DFT results

Formula, Space group, Case, Theory, Remark, Result
the gas-phase dissociative electron attachment e⁻ + HfCl3(StBu) → HfCl2(StBu) + Cl⁻, -, -, r²SCAN-D4//ωB97X-D3(BJ), not checked against measurements, thermochemical onset at 0 K 1.73 eV
amorphous In-Ga-Zn oxide (In:Ga:Zn = 4:1:1), -, "In atom (bonded to 5 O; 2.59 Å from the defect) at interstitial H (charge -1; as a hydroxyl; nearest metals Ga at 2.4 Å, In at 2.6 Å, In at 2.7 Å, In at 2.8 Å and In at 3.2 Å)", DFT (r2SCAN), "not checked against measurements; a learned potential made the glass; metals trap two of the electrons, and in HSE06 such forms are almost never as stable as charge +1; includes a lasting rearrangement of the glass; without the cell's charged background, about 0.2 eV higher per unit of positive charge; with the core hole its sign may differ", initial-state In 1s core-level shift (CLS) from the mean In binding energy in the defect-free film 0.34 eV; initial-state In 1s core-level shift (CLS) from the same atom's binding energy in the pristine structure 0.04 eV
Cu2O(100) with 5.6 bridging OH per nm² (a model of copper's native oxide), -, "reaction O-H* + Ru(cymene)(chd) → O-Ru(cymene)(chd·H)* (Ru(cymene)(chd) = (1,3-cyclohexadiene)(p-cymene)ruthenium), 1.43 nm² cell", r²SCAN+rVV10, not checked against measurements, adsorbed-product state energy with respect to the isolated reactants -0.66 eV
the aqueous cleavage of the Si-N bond of Si(OH)3-NHSiH3 (a cluster model of silicon nitride) by HF with acetic acid, -, "3 further explicit waters, etchant at 1 mol/L, its parts already together, associative path", ωB97M-V/SMD//B3LYP-D4, this method missed its lab check; the change with temperature is unreliable; ωB97M-V's Si-N barriers are far below those from measured etch rates, "free energy of activation ΔG_act (80 °C, max. rise from reactants or any prior minimum) 47.0 kJ mol⁻¹; log10(k_Eyring/s⁻¹) per bond at 80 °C with 1 mol/L pre-associated etchant 5.9"
gas-phase dissociative electron attachment e⁻ + SbH2(SMe) → SbH2 + SMe⁻, -, -, CCSD(T)//ωB97X-D3(BJ), not checked against measurements, thermochemical onset at 0 K 0.53 eV
"one W adatom on unsupported graphene with one missing C atom, under 4% biaxial tension", -, -, rev-vdW-DF2 on r²SCAN+rVV10 geometries, the same calculation in r2SCAN+rVV10 missed its lab check, "E_ads at the most favorable site, referenced to the isolated atom, positive for binding 9.91 eV; E_TS − E_free atom for penetration through the sheet -7.20 eV; ΔE at the most stable site, relative to an adatom on the defect-free sheet -8.96 eV; energy change from an adatom on the pristine sheet to the transition state for crossing the sheet -6.25 eV"
CH3CH(CH3)CHC(CH3)CH3* → CH3C(CH3)CHC(CH3)CH3* + H* on Ru(10-15), -, -, rev-vdW-DF2, this method missed its lab check, transition-state energy relative to the adsorbed reactant 0.18 eV; TS energy vs. gas-phase reactant -1.79 eV
pristine α-Al2O3(0001), -, "Si atom (bonded to 3 H and N, and to O of the surface) of intact adsorbed trisilylamine, coverage = 0.73/nm2", HSE06 ΔSCF on r²SCAN+rVV10 geometries, "not checked against measurements; at best metastable, as a reacted form is lower", Si 2p3/2 BE shift from the gas-phase SiH3(NSi2H6) value for Si with bonds to 3 H and N -0.09 eV
rock-salt YP, Fm-3m, -, r²SCAN + Boltzmann transport with electron-phonon scattering, this method missed its lab check on Hall coefficients for a constant mean free path, "ordinary R_H at 295 K (low-field limit, negative if electron-like) -20.7 ×10⁻¹⁰ m³/C; Hall mobility limited by electron-phonon scattering at T = 295 K 55 cm2/V·s"
monoclinic zirconia, "P21/c, monoclinic", "F_O–Ge_Zr pair, defect charge -1, O site with CN = 3, host d(O–Zr) = 2.05–2.16 Å", DFT (r2SCAN), such values missed their lab check, "initial-state ΔE_B(O 1s) w.r.t. perfect crystal (one atom at r = 3.2 Å from defect center, higher-valued of 2 site types at this r) -0.06 eV; ΔE_B(O 1s) w.r.t. perfect bulk (initial-state approx., 1 atom, 3.3 Å from defect center) -0.05 eV; ΔE_B(O 1s) w.r.t. perfect bulk (initial-state approx., 1 atom, 3.5 Å from defect center) -0.17 eV; initial-state O 1s ΔBE referenced to the defect-free host (1 atom, distance to defect center 3.6 Å, algebraic minimum over 2 nonequivalent sites at that distance) -0.20 eV; mean O 1s BE shift vs. defect-free bulk in the initial-state approximation (2 atoms 3.6 Å from the defect centre, higher-valued of 2 groups at this distance) -0.07 eV; ΔE_B(O 1s) w.r.t. perfect bulk (initial-state approx., 1 atom, 3.8 Å from defect center) -0.24 eV"
bare TiN(100) against amorphous SiO2 terminated by 4.1 OH per nm², -, "initial uptake of bis(tert-butylimido)bis(dimethylamido)molybdenum after the inhibitor pyridine (100 Pa; a full layer wherever it stays), under 10 Pa of precursor", transition-state theory on optB88-vdW//r²SCAN+rVV10 (no better than guessing on published processes), "r2SCAN+rVV10 missed its lab check on sticking probabilities; first steps on ideal surfaces, not a film's selectivity; one patch of a glass that a learned potential made; the slab has a lower form; this approach missed its lab check on selectivity; uptake on SiO2 may be too high; uptake on TiN(100) may be too low", "log10 of the uptake rate ratio, TiN(100) versus SiO2, 150 °C -50.0; log10 of the uptake rate ratio, TiN(100) versus SiO2, 250 °C -42.6; log10 of the uptake rate ratio, TiN(100) versus SiO2, 350 °C -37.5"
the second transition state in the aqueous cleavage of the Si-O bond of Si(OSi(OH)3)F2-OSi(OH)3 (a cluster model of SiO2) by water, -, "3 further explicit waters, in pure water, associative path; at this point: H transfer", B3LYP-D4/C-PCM, -, r(Si–O_leaving) 1.649 angstrom; imaginary frequency (absolute value) 517 cm⁻¹